Relaxed structures from a DFT study of S on C's site next to interstitial F in SiC (P63mc); 4H polytype

They can include metastable forms, forms that only their symmetry keeps from distorting, and reference structures, such as a clean host or a free molecule. Many lattices were held, and may come from another functional. Learned potentials proposed many of the starting structures, and made any amorphous part.

A supercell with the defect (47 C, 1 F, 1 S and 48 Si atoms, charge +1), relaxed in r2SCAN:
97
Lattice="9.2337 5.3311 0 -9.2337 5.3311 0 0 5.3311 10.0772" pbc="T T T"
Si -1.531 2.732 0.024
Si -9.222 5.336 0.014
Si -3.079 5.333 0.005
Si 3.078 5.329 0.005
Si 1.6 7.97 0.026
Si 6.159 5.601 0.093
Si -4.896 7.837 0.132
Si -1.3 7.865 0.093
C -1.538 2.684 1.906
C 1.535 2.66 1.886
C -6.167 5.326 1.888
C -3.08 5.335 1.887
C 0.008 5.332 1.889
C 3.08 5.328 1.888
C 6.152 5.345 1.918
C -4.656 7.978 1.945
C -1.522 7.987 1.916
C 1.557 7.985 1.908
C 4.616 7.998 1.882
C 0.004 10.66 1.894
Si 0.003 1.776 2.517
Si -4.626 4.442 2.512
Si 1.542 4.435 2.523
Si 4.6 4.447 2.537
Si -1.532 4.454 2.529
Si -3.08 7.102 2.522
Si 3.086 7.102 2.53
Si 6.154 7.136 2.541
Si -1.524 9.782 2.531
Si 1.541 9.763 2.531
Si -6.192 7.085 2.569
Si 0.029 7.096 2.553
C -1.537 4.449 4.41
C 1.546 4.435 4.406
C -6.162 7.099 4.438
C -3.077 7.132 4.391
C 0.005 7.112 4.42
C 3.075 7.099 4.413
C 6.149 7.107 4.407
C -4.617 9.774 4.417
C -1.538 9.777 4.415
C 1.541 9.767 4.418
C 4.607 9.771 4.392
C 0.018 12.428 4.392
Si 0.015 5.336 5.032
Si 3.076 5.328 5.041
Si -3.094 5.36 4.978
Si -7.697 7.996 5.048
Si -4.618 8 5.039
Si -1.536 8.001 5.041
Si 1.542 7.996 5.043
Si 4.604 7.993 5.011
Si 7.714 7.974 4.981
Si -3.079 10.663 5.039
Si 0.007 10.66 5.036
Si 3.074 10.654 5.046
C 6.091 10.727 6.824
C -1.515 13.242 6.827
C 0.056 5.362 6.885
C -4.621 8.01 6.924
C -1.539 8.002 6.923
C 1.548 8.003 6.928
C 4.611 7.995 6.9
C -6.147 10.665 6.926
C -3.083 10.655 6.931
C 0.01 10.652 6.923
C 3.069 10.659 6.936
C 1.54 13.326 6.927
Si 6.194 8.909 7.283
Si -1.538 6.209 7.543
Si 1.551 6.228 7.538
Si -6.163 8.889 7.547
Si 0 8.882 7.546
Si 3.076 8.887 7.545
Si -1.532 11.526 7.522
Si -4.618 11.55 7.542
Si 4.597 11.57 7.522
Si -0.011 14.225 7.547
Si -3.076 8.883 7.551
Si 1.536 11.556 7.553
F 7.633 9.742 8.235
C 1.535 6.22 9.444
C -6.15 8.881 9.446
C -0.001 8.898 9.447
C -1.521 11.526 9.44
C 4.602 11.58 9.439
C -1.521 6.321 9.49
S 6.055 8.827 9.518
C -3.079 8.905 9.452
C 3.034 8.882 9.454
C -4.646 11.517 9.453
C 1.554 11.543 9.453
C 0.095 14.184 9.49
Si -4.619 8.03 10.071
Si 1.496 7.988 10.075
Si -6.188 10.63 10.075
Si 0.03 10.646 10.076

A supercell with the defect (47 C, 1 F, 1 S and 48 Si atoms, charge +1), relaxed in HSE06:
97
Lattice="9.2337 5.3311 0 -9.2337 5.3311 0 0 5.3311 10.0772" pbc="T T T"
Si -1.531 2.732 0.024
Si -9.222 5.336 0.012
Si -3.08 5.333 0.004
Si 3.078 5.329 0.005
Si 1.6 7.97 0.025
Si 6.159 5.602 0.093
Si -4.898 7.837 0.133
Si -1.3 7.865 0.092
C -1.538 2.684 1.907
C 1.535 2.66 1.885
C -6.166 5.327 1.887
C -3.08 5.335 1.887
C 0.007 5.332 1.888
C 3.08 5.328 1.888
C 6.152 5.345 1.919
C -4.656 7.978 1.946
C -1.522 7.987 1.916
C 1.557 7.985 1.907
C 4.617 7.998 1.882
C 0.005 10.66 1.893
Si 0.003 1.776 2.517
Si -4.626 4.442 2.512
Si 1.541 4.435 2.523
Si 4.6 4.447 2.537
Si -1.532 4.454 2.529
Si -3.08 7.102 2.522
Si 3.086 7.102 2.53
Si 6.154 7.136 2.541
Si -1.524 9.782 2.531
Si 1.541 9.763 2.53
Si -6.192 7.085 2.569
Si 0.029 7.096 2.552
C -1.537 4.449 4.411
C 1.546 4.434 4.406
C -6.162 7.098 4.439
C -3.077 7.132 4.391
C 0.005 7.111 4.421
C 3.075 7.099 4.413
C 6.149 7.107 4.408
C -4.617 9.774 4.417
C -1.538 9.777 4.415
C 1.541 9.767 4.417
C 4.607 9.771 4.393
C 0.019 12.427 4.392
Si 0.015 5.336 5.032
Si 3.076 5.327 5.04
Si -3.094 5.36 4.978
Si -7.697 7.995 5.048
Si -4.619 8 5.038
Si -1.536 8.001 5.041
Si 1.542 7.996 5.042
Si 4.604 7.993 5.011
Si 7.714 7.974 4.98
Si -3.079 10.662 5.039
Si 0.007 10.66 5.036
Si 3.074 10.654 5.046
C 6.092 10.727 6.825
C -1.514 13.244 6.828
C 0.054 5.361 6.886
C -4.621 8.01 6.925
C -1.539 8.001 6.923
C 1.548 8.003 6.928
C 4.612 7.996 6.901
C -6.147 10.665 6.926
C -3.083 10.655 6.931
C 0.01 10.652 6.923
C 3.069 10.66 6.936
C 1.539 13.327 6.927
Si 6.196 8.91 7.282
Si -1.538 6.208 7.544
Si 1.551 6.228 7.538
Si -6.163 8.889 7.546
Si 0 8.882 7.546
Si 3.077 8.887 7.545
Si -1.532 11.526 7.522
Si -4.618 11.551 7.542
Si 4.597 11.57 7.523
Si -0.012 14.225 7.548
Si -3.076 8.882 7.551
Si 1.535 11.556 7.553
F 7.63 9.741 8.242
C 1.536 6.221 9.444
C -6.149 8.881 9.446
C -0.001 8.899 9.447
C -1.521 11.526 9.44
C 4.602 11.58 9.439
C -1.52 6.321 9.489
S 6.055 8.827 9.517
C -3.079 8.905 9.452
C 3.034 8.882 9.453
C -4.645 11.516 9.453
C 1.554 11.543 9.453
C 0.095 14.185 9.488
Si -4.619 8.031 10.071
Si 1.496 7.988 10.074
Si -6.188 10.63 10.074
Si 0.03 10.646 10.076

A supercell with the defect (47 C, 1 F, 1 S and 48 Si atoms, charge +1), relaxed in PBEsol:
97
Lattice="9.2337 5.3311 0 -9.2337 5.3311 0 0 5.3311 10.0772" pbc="T T T"
Si -1.531 2.735 0.026
Si -9.222 5.336 0.011
Si -3.079 5.334 0.003
Si 3.079 5.329 0.004
Si 1.603 7.968 0.028
Si 6.161 5.602 0.092
Si -4.905 7.832 0.137
Si -1.298 7.866 0.091
C -1.538 2.684 1.908
C 1.536 2.661 1.885
C -6.166 5.327 1.887
C -3.079 5.335 1.887
C 0.007 5.333 1.888
C 3.08 5.328 1.887
C 6.152 5.344 1.92
C -1.523 7.988 1.918
C 1.557 7.986 1.909
C 4.617 7.997 1.882
C 0.005 10.659 1.892
C -4.656 7.978 1.951
Si 0.003 1.775 2.516
Si -4.625 4.442 2.511
Si 1.542 4.435 2.522
Si 4.601 4.447 2.537
Si -1.532 4.455 2.529
Si -3.08 7.102 2.521
Si 3.087 7.101 2.53
Si 6.154 7.135 2.541
Si -1.524 9.782 2.531
Si 1.541 9.763 2.53
Si -6.192 7.084 2.571
Si 0.029 7.096 2.552
C -1.536 4.449 4.411
C 1.546 4.434 4.406
C -6.162 7.098 4.441
C -3.076 7.133 4.391
C 0.005 7.112 4.421
C 3.075 7.098 4.413
C 6.148 7.107 4.408
C -4.617 9.774 4.418
C -1.537 9.778 4.415
C 1.542 9.767 4.417
C 4.607 9.771 4.393
C 0.02 12.427 4.391
Si 0.014 5.336 5.031
Si 3.076 5.327 5.041
Si -3.093 5.36 4.976
Si -7.697 7.996 5.048
Si -4.618 8 5.039
Si -1.536 8.002 5.041
Si 1.542 7.996 5.043
Si 4.603 7.993 5.011
Si 7.714 7.975 4.978
Si -3.079 10.663 5.04
Si 0.007 10.661 5.036
Si 3.074 10.654 5.047
C 6.093 10.728 6.825
C -1.512 13.244 6.828
C 0.053 5.36 6.887
C -4.621 8.011 6.925
C -1.538 8.003 6.922
C 1.547 8.003 6.928
C 4.608 7.993 6.9
C -6.148 10.664 6.926
C -3.084 10.655 6.931
C 0.01 10.653 6.923
C 3.069 10.659 6.937
C 1.54 13.326 6.926
Si 6.19 8.907 7.278
Si -1.539 6.212 7.543
Si 1.551 6.228 7.538
Si -6.163 8.889 7.546
Si 0 8.882 7.545
Si 3.076 8.887 7.545
Si -1.532 11.526 7.523
Si -4.618 11.55 7.541
Si 4.597 11.57 7.523
Si -0.008 14.223 7.547
Si -3.076 8.883 7.551
Si 1.535 11.556 7.553
F 7.628 9.74 8.256
C 1.537 6.221 9.443
C -6.149 8.88 9.444
C -0.001 8.9 9.445
C -1.522 11.525 9.438
C 4.6 11.58 9.437
C -1.516 6.324 9.487
S 6.05 8.823 9.518
C -3.079 8.905 9.451
C 3.032 8.884 9.451
C -4.645 11.513 9.451
C 1.554 11.543 9.452
C 0.1 14.186 9.487
Si -4.617 8.03 10.071
Si 1.496 7.988 10.074
Si -6.188 10.629 10.074
Si 0.03 10.647 10.075

A supercell with the defect (47 C, 1 F, 1 S and 48 Si atoms, charge +1), relaxed in RPBE:
97
Lattice="9.2337 5.3311 0 -9.2337 5.3311 0 0 5.3311 10.0772" pbc="T T T"
Si -1.532 2.737 0.027
Si -9.221 5.337 0.012
Si -3.079 5.334 0.003
Si 3.079 5.329 0.004
Si 1.604 7.967 0.028
Si 6.16 5.603 0.093
Si -4.908 7.831 0.138
Si -1.298 7.866 0.092
C -1.538 2.685 1.909
C 1.536 2.661 1.885
C -6.166 5.327 1.887
C -3.08 5.335 1.887
C 0.007 5.333 1.888
C 3.08 5.328 1.887
C 6.152 5.343 1.921
C -1.523 7.989 1.918
C 1.557 7.985 1.909
C 4.617 7.997 1.882
C 0.005 10.659 1.893
C -4.656 7.978 1.952
Si 0.003 1.776 2.516
Si -4.625 4.442 2.511
Si 1.542 4.435 2.522
Si 4.601 4.447 2.538
Si -1.532 4.456 2.529
Si -3.08 7.102 2.522
Si 3.087 7.101 2.53
Si 6.154 7.135 2.54
Si -1.524 9.782 2.531
Si 1.541 9.763 2.531
Si -6.193 7.084 2.571
Si 0.029 7.097 2.552
C -1.536 4.45 4.411
C 1.546 4.434 4.405
C -6.162 7.098 4.441
C -3.076 7.133 4.391
C 0.004 7.112 4.421
C 3.074 7.098 4.412
C 6.148 7.107 4.408
C -4.617 9.774 4.418
C -1.537 9.778 4.415
C 1.542 9.767 4.417
C 4.607 9.771 4.392
C 0.02 12.427 4.391
Si 0.015 5.336 5.031
Si 3.076 5.327 5.041
Si -3.094 5.36 4.976
Si -7.697 7.996 5.047
Si -4.618 8 5.039
Si -1.536 8.002 5.04
Si 1.542 7.996 5.042
Si 4.603 7.993 5.01
Si 7.714 7.975 4.977
Si -3.079 10.663 5.039
Si 0.007 10.661 5.036
Si 3.074 10.654 5.047
C 6.092 10.729 6.824
C -1.512 13.242 6.826
C 0.054 5.361 6.886
C -4.621 8.011 6.925
C -1.539 8.005 6.922
C 1.547 8.003 6.928
C 4.606 7.992 6.899
C -6.148 10.664 6.926
C -3.084 10.655 6.931
C 0.011 10.653 6.923
C 3.069 10.659 6.937
C 1.542 13.326 6.926
Si 6.188 8.906 7.277
Si -1.538 6.216 7.542
Si 1.552 6.228 7.538
Si -6.162 8.889 7.546
Si 0 8.883 7.546
Si 3.076 8.887 7.545
Si -4.619 11.549 7.541
Si -1.532 11.526 7.522
Si 4.597 11.57 7.523
Si -0.005 14.222 7.545
Si -3.076 8.883 7.552
Si 1.536 11.556 7.553
F 7.629 9.74 8.256
C 1.537 6.221 9.442
C -6.148 8.88 9.444
C -0.001 8.901 9.445
C -1.522 11.525 9.437
C 4.601 11.579 9.437
C -1.516 6.326 9.489
S 6.047 8.822 9.521
C -3.079 8.905 9.451
C 3.031 8.884 9.451
C -4.645 11.513 9.45
C 1.554 11.543 9.452
C 0.102 14.185 9.488
Si -4.617 8.029 10.071
Si 1.495 7.988 10.074
Si -6.188 10.629 10.074
Si 0.03 10.648 10.075
